Formula	Space group	System	Method	Remark	Result
Os	P6₃/mmc, hexagonal	coherent (101̄2) twin boundary	RPBE on r2SCAN geometries	not checked against measurements	fault energy per unit area 1199 mJ/m²
GaN	P6₃mc, hexagonal	growth-type intrinsic stacking fault (I1) on (0001), at an electron carrier density n_e of 10×10^20 cm^-3	r²SCAN	not checked against measurements	fault energy per unit area 16.9 mJ/m²
SiC	F4̄3m, cubic	intrinsic stacking fault (ISF) on (111), at an electron carrier density n_e of 10×10^20 cm^-3	LDA on r2SCAN geometries	not checked against measurements	fault energy per unit area 62.6 mJ/m²
AlN	P63mc	I3 (T2) stacking fault on (0001)	LDA on r2SCAN geometries	not checked against measurements	fault energy per unit area 199 mJ/m²
Rh	Fm3̄m, cubic	coherent (111) twin boundary, 2% in-plane biaxial compression	r²SCAN	not checked against measurements	fault energy per unit area 124 mJ/m²
BeTe	F4̄3m, cubic	shifted antiphase boundary (APB) on the (110) plane, after a lateral shift from the ideal structure	PBEsol on r2SCAN geometries	not checked against measurements	fault energy per unit area 565 mJ/m²
AlSb	F4̄3m, cubic	coherent (111) twin boundary, rotation-type twin, free-carrier density 2×10²⁰ e⁻/cm³	HSE06 on r2SCAN geometries	not checked against measurements; the cell has little or no gap	fault energy per unit area 11.8 mJ/m²
Ru	P6₃/mmc, hexagonal	(0001) intrinsic stacking fault with ...ABABCACA... stacking, ε_∥ = +2% (biaxial, in-plane, tension positive)	LDA on r2SCAN geometries	not checked against measurements	fault energy per unit area 746 mJ/m²
CdS	F4̄3m, cubic	intrinsic stacking fault (ISF) on (111)	r²SCAN	-	fault energy per unit area -11.5 mJ/m²; unrelaxed fault energy -11.4 mJ/m²
BeO	P63mc	I1 stacking fault on (0001), under 3% tensile strain along the plane's normal, counting the work against that constant stress	HSE06 on r2SCAN geometries	not checked against measurements	fault energy per unit area 35.7 mJ/m²
GaAs	F-43m	twin lamella three spacings thick on (111), both faces together	LDA on r2SCAN geometries	not checked against measurements	fault energy per unit area 47.6 mJ/m²
InN	P63mc	I1 stacking fault on (0001), under 3% compressive strain along the plane's normal, counting the work against that constant stress	PBEsol on r2SCAN geometries	not checked against measurements	fault energy per unit area 49.6 mJ/m²
Ge	Fd3̄m, cubic	intrinsic stacking fault (ISF) on (111), short-period supercell	PBEsol on r2SCAN geometries	the same calculation in r2SCAN missed its lab check on alloys	fault energy per unit area 70.7 mJ/m²
Ti	P6₃/mmc, hexagonal	(0001) intrinsic stacking fault with ...ABABCACA... stacking, 2% in-plane biaxial compression	RPBE on r2SCAN geometries	not checked against measurements	fault energy per unit area 285 mJ/m²
CdTe	F4̄3m, cubic	antiphase domain boundary on (110), translated parallel to the fault from the ideal position, 10×10²⁰ conduction electrons per cm³	r²SCAN	not checked against measurements	fault energy per unit area 607 mJ/m²
ZnTe	F4̄3m, cubic	coherent (111) twin boundary, rotation-type twin, free-carrier density 2×10²⁰ e⁻/cm³	PBEsol on r2SCAN geometries	not checked against measurements	fault energy per unit area 11.3 mJ/m²